fluorinated monoclinic HfO2(001), with 7.6 bridging F per nm², recoil ejection of O from the surface, kick 50° from the outward normal at a random open azimuth to the O atom, which has 2 O-Hf bonds to the surface and lies 0.21 Å below the highest atom, 1.06 nm² cell at 0 K
functional: r2SCAN molecular dynamics
remark: not checked against measurements; a weaker kick sends it skimming sideways, and might free it in the end
minimum recoil kinetic energy needed to escape the surface: 16.0 eV
Eth(recoil)/E_removal(frozen atoms): 1.64

amorphous SiO2 functionalized with 2.1 trimethylsilyloxy and 2.1 OH groups per nm², recoil ejection of Si(OH)2 from the surface, Si(OH)2 with 2 Si-O bonds to the surface given a translational kick straight out along the normal, its Si starting 4.83 Å under the highest atom, in a 1.45 nm² cell at 0 K
functional: r2SCAN molecular dynamics
remark: not checked against measurements; may be off, as the trajectory didn't conserve energy well; it passes close to another atom; a learned potential made the glass; the threshold for a recoil of one of its atoms alone could be quite different
Eth for ejection of Si as SiO(OH)2: 17.0 eV

rearranged form of fluorinated wurtzite ZnO(10-10), with F, recoil ejection of F from the surface, primary knock-on atom F, 1.93 Å deeper than the outermost atom, 3 F–Zn bonds to the slab, directed along the normal toward vacuum, 1.34 nm² cell, 0 K
functional: r2SCAN molecular dynamics
remark: not checked against measurements
minimum recoil kinetic energy needed to escape the surface: 7.05 eV
Eth(recoil)/E_removal(frozen atoms): 1.13